DFT results

aqueous oxidation of the Si-H bond of Si(OH)-H on an edge of a ten-atom cage cut from silicon and capped with H, as on a (100) face (a cluster model of silicon) by H2O2, stepwise oxidation mechanism, 3 additional explicit waters, etchant concentration 1 mol/L by LC-ωPBE-D3(BJ)/SMD//B3LYP-D4 (remark: this method missed its lab check; the change with temperature is unreliable) -> log₁₀(k_TST/s⁻¹) per bond (80 °C, [etchant] = 1 M) -9.5
aqueous cleavage of the Ge-H bond of GeH(GeH3)2-H (a cluster model of germanium) by HF2⁻ with NH4⁺, 1 M pre-complexed etchant, +3 explicit H2O, direct reaction, no adduct formed by r²SCAN-D4/SMD//B3LYP-D4 (remark: this method missed its lab check; the change with temperature is unreliable; ωB97M-V's barriers for Ge and SiGe are far above those from measured etch rates) -> log10 of the Eyring rate constant per bond (s⁻¹) at 80 °C and 1 M preassociated etchant -6.3
OH⁻-induced splitting of Si(OSiH3)2(OH)-OSiH3 (SiO2 model cluster) at its Si–O bond under aqueous conditions, with 3 extra explicit water molecules and 1 M etchant, via an associative route by DLPNO-CCSD(T)/CBS//B3LYP-D4 plus ωB97M-V/SMD solvation (remark: this method missed its lab check; the change with temperature is unreliable) -> log₁₀(k_TST/s⁻¹) per bond (80 °C, [etchant] = 1 M) 0.6
H3PO4-promoted aqueous-phase hydrolysis of the Si-O linkage in the Si(OSiH3)3-OSiH3 cluster representing SiO2, microsolvated by 3 additional H2O, c(etchant) = 1 mol/L, direct path without an adduct by PBE0-D3(BJ)/SMD//B3LYP-D4 (remark: this method missed its lab check; the change with temperature is unreliable) -> log₁₀(k_TST/s⁻¹) per bond (80 °C, [etchant] = 1 M) -2.5, log₁₀(k_TST/s⁻¹) per bond (160 °C, [etchant] = 1 M) -1.9
aqueous cleavage of the Si-B bond of Si(OH)3-BH3⁻ (a cluster model of boron-doped silicon) by HF, microsolvated by 3 additional H2O, c(etchant) = 1 mol/L, direct path without an adduct by DLPNO-CCSD(T)/CBS//B3LYP-D4 plus ωB97M-V/SMD solvation (remark: this method missed its lab check; the change with temperature is unreliable) -> log₁₀(k_TST/s⁻¹) per bond (80 °C, [etchant] = 1 M) -0.4
ethylenediamine-assisted hydrolysis of the Si–O bond in Si(OH)3-OSiH3 (SiO2 cluster model) in aqueous solution, with 3 extra explicit water molecules and 1 M etchant, via an associative route by PBE0-D3(BJ)/SMD//B3LYP-D4 (remark: this method missed its lab check; the change with temperature is unreliable) -> log₁₀(k_TST/s⁻¹) per bond (80 °C, [etchant] = 1 M) 3.7
the aqueous cleavage of the Si-Si bond of Si(OH)3-SiH3 (a cluster model of silicon) by HF, no further explicit waters, etchant at 1 mol/L, direct path with no adduct by r²SCAN-D4/SMD//B3LYP-D4 (remark: this method missed its lab check; the change with temperature is unreliable) -> log₁₀(k_TST/s⁻¹) per bond (80 °C, [etchant] = 1 M) -8.8
the aqueous cleavage of the B-N bond of B(NH2)(OH)-NHB(NH2)2 (a cluster model of boron nitride) by acid hydrolysis with H3O⁺, 3 further explicit waters, etchant at 1 mol/L, associative path by r²SCAN-D4/SMD//B3LYP-D4 (remark: this method missed its lab check; the change with temperature is unreliable; probably overstates the barrier, as another protonated group would leave first) -> log₁₀(k_TST/s⁻¹) per bond (80 °C, [etchant] = 1 M) 7.8, log₁₀(k_TST/s⁻¹) per bond (160 °C, [etchant] = 1 M) 7.9
Ge-Ge bond cleavage by HF in the germanium cluster model GeH2F-GeH3 in water, with 3 extra explicit water molecules and 1 M etchant, via an associative route by r²SCAN-D4/SMD//B3LYP-D4 (remark: this method missed its lab check; the change with temperature is unreliable; ωB97M-V's barriers for Ge and SiGe are far above those from measured etch rates) -> log₁₀(k_TST/s⁻¹) per bond (80 °C, [etchant] = 1 M) -7.5
aqueous cleavage of the Ge-Ge bond of GeH2(GeH3)-GeH3 (a cluster model of germanium) by HF with H3O⁺, 1 M pre-complexed etchant, +3 explicit H2O, direct reaction, no adduct formed by r²SCAN-D4/SMD//B3LYP-D4 (remark: this method missed its lab check; the change with temperature is unreliable; ωB97M-V's barriers for Ge and SiGe are far above those from measured etch rates) -> log10 of the Eyring rate constant per bond (s⁻¹) at 80 °C and 1 M preassociated etchant -14.2
the aqueous cleavage of the Si-N bond of Si(OH)-NH at a corner of the cage Si4(NH)6, whose other corners bear H (a cluster model of silicon nitride) by OH⁻, 3 further explicit waters, etchant at 1 mol/L, associative path by LC-ωPBE-D3(BJ)/SMD//B3LYP-D4 (remark: this method missed its lab check; the change with temperature is unreliable; ωB97M-V's Si-N barriers are far below those from measured etch rates) -> log₁₀(k_TST/s⁻¹) per bond (80 °C, [etchant] = 1 M) 3.5
aqueous oxidation of the Si-B bond of SiH2(OH)-BH3⁻ (a cluster model of boron-doped silicon) by peracetic acid, oxidation by a one-step mechanism, 1 mol dm⁻³ etchant, 3 explicit water molecules added by r²SCAN-D4/SMD//B3LYP-D4 (remark: this method missed its lab check; the change with temperature is unreliable) -> log₁₀(k_TST/s⁻¹) per bond (80 °C, [etchant] = 1 M) 3.6
aqueous-phase reaction of two molecules of HF with the low-k SiCOH model cluster Si(CH3)3–OSiH3 that breaks the Si–O bond, 1 M pre-complexed etchant, +3 explicit H2O, direct reaction, no adduct formed by r²SCAN-D4/SMD//B3LYP-D4 (remark: this method missed its lab check; the change with temperature is unreliable) -> log10 of the Eyring rate constant per bond (s⁻¹) at 80 °C and 1 M preassociated etchant -1.2
Ge–Si bond cleavage in Ge(SiH3)2(OH)-SiH3 (a cluster model of SiGe) by F⁻ in aqueous solution, with 3 extra explicit water molecules and 1 M etchant, via an associative route by PBE0-D3(BJ)/SMD//B3LYP-D4 (remark: this method missed its lab check; the change with temperature is unreliable; ωB97M-V's barriers for Ge and SiGe are far above those from measured etch rates) -> log₁₀(k_TST/s⁻¹) per bond (80 °C, [etchant] = 1 M) -10.2
aqueous cleavage of the Al-O bond of [Al(OH)3-OSi(OH)3]⁻ (a cluster model of a silicate of Al) by HF with H3O⁺, pathway with the new ligand coordinating to the metal first, 3 additional explicit waters, preformed etchant complex at 1 mol/L by PBE0-D3(BJ)/SMD//B3LYP-D4 (remark: this method missed its lab check; the change with temperature is unreliable; the metal has fewer neighbors than in many solids, so may react far more easily than its film; the metal may hold too few waters; ωB97M-V's barriers on metals are below measured ones; forms with a further bridge, which can be much lower, were left out) -> log10 of the Eyring rate constant per bond (s⁻¹) at 80 °C and 1 M preassociated etchant 5.5
the aqueous cleavage of the Si-N bond of Si(NH2)3-N(SiH3)2 (a cluster model of silicon nitride) by H2SO4, 3 further explicit waters, etchant at 1 mol/L, its parts already together, associative path by PBE0-D3(BJ)/SMD//B3LYP-D4 (remark: this method missed its lab check; the change with temperature is unreliable; probably overstates the barrier, as another protonated group would leave first; ωB97M-V's Si-N barriers are far below those from measured etch rates) -> log10 of the Eyring rate constant per bond (s⁻¹) at 80 °C and 1 M preassociated etchant 1.4, log10 of the Eyring rate constant per bond (s⁻¹) at 160 °C and 1 M preassociated etchant 3.3
the aqueous cleavage of the Si-Si bond of SiH-Si under the dimer of a nine-atom cage cut from Si(100) and capped with H (a cluster model of silicon) by HF, 3 further explicit waters, etchant at 1 mol/L, direct path with no adduct by LC-ωPBE-D3(BJ)/SMD//B3LYP-D4 (remark: this method missed its lab check; the change with temperature is unreliable; rough, as its top isn't a saddle) -> log₁₀(k_TST/s⁻¹) per bond (80 °C, [etchant] = 1 M) -8.5
Si-Si bond-breaking attack of OH⁻(aq) on the SiH2(OH)-SiF3 cluster model of silicon, with 3 extra explicit water molecules and 1 M etchant, via an associative route by LC-ωPBE-D3(BJ)/SMD//B3LYP-D4 (remark: this method missed its lab check; the change with temperature is unreliable) -> log₁₀(k_TST/s⁻¹) per bond (80 °C, [etchant] = 1 M) 5.4
aqueous etch step in which water, assisted by H3PO4, cleaves the Si-Si bond of the Si cluster model Si(OH)3-SiH3, with 3 extra explicit water molecules and 1 M etchant, via an associative route by LC-ωPBE-D3(BJ)/SMD//B3LYP-D4 (remark: this method missed its lab check; the change with temperature is unreliable) -> log₁₀(k_TST/s⁻¹) per bond (80 °C, [etchant] = 1 M) -5.6, log₁₀(k_TST/s⁻¹) per bond (160 °C, [etchant] = 1 M) -4.0
Si–N bond cleavage in Si(NH2)3-NHCH3 (a cluster model of SiCN) by F⁻ in aqueous solution, with 3 extra explicit water molecules and 1 M etchant, via an associative route by LC-ωPBE-D3(BJ)/SMD//B3LYP-D4 (remark: this method missed its lab check; the change with temperature is unreliable; ωB97M-V's Si-N barriers are far below those from measured etch rates) -> log₁₀(k_TST/s⁻¹) per bond (80 °C, [etchant] = 1 M) -0.8
aqueous Si(OH)F2-CH2SiH3 + HF2⁻ reaction (Si-C bond broken, SiC or SiCO cluster model), with 3 extra explicit water molecules and 1 M etchant, via an associative route by PBE0-D3(BJ)/SMD//B3LYP-D4 (remark: this method missed its lab check; the change with temperature is unreliable; B3LYP-D4 and ωB97M-V disagree, so the saddle may be misplaced) -> log₁₀(k_TST/s⁻¹) per bond (80 °C, [etchant] = 1 M) -5.4
aqueous oxidation of the Si-Si bond of SiF-Si under the dimer of a nine-atom cage cut from Si(100) and capped with H (a cluster model of silicon) by HO2⁻, stepwise oxidation mechanism, 3 additional explicit waters, etchant concentration 1 mol/L by r²SCAN-D4/SMD//B3LYP-D4 (remark: this method missed its lab check; the change with temperature is unreliable) -> log₁₀(k_TST/s⁻¹) per bond (80 °C, [etchant] = 1 M) 7.9
OH⁻-induced splitting of GeH(SiH3)2-SiH3 (SiGe model cluster) at its Ge–Si bond under aqueous conditions, microsolvated by 3 additional H2O, c(etchant) = 1 mol/L, direct path without an adduct by PBE0-D3(BJ)/SMD//B3LYP-D4 (remark: this method missed its lab check; the change with temperature is unreliable; ωB97M-V's barriers for Ge and SiGe are far above those from measured etch rates) -> log₁₀(k_TST/s⁻¹) per bond (80 °C, [etchant] = 1 M) -8.0
Ga–O bond cleavage by F⁻ in the gallium silicate cluster model Ga(OH)2(H2O)-OSi(OH)3 in aqueous solution, plus 3 explicit H2O, etchant conc. 1 M, route beginning with attachment of the incoming group to the metal by r²SCAN-D4/SMD//B3LYP-D4 (remark: this method missed its lab check; the change with temperature is unreliable; the metal has fewer neighbors than in many solids, so may react far more easily than its film; the metal may hold too few waters; ωB97M-V's barriers on metals are below measured ones; forms with a further bridge, which can be much lower, were left out) -> log₁₀(k_TST/s⁻¹) per bond (80 °C, [etchant] = 1 M) 6.5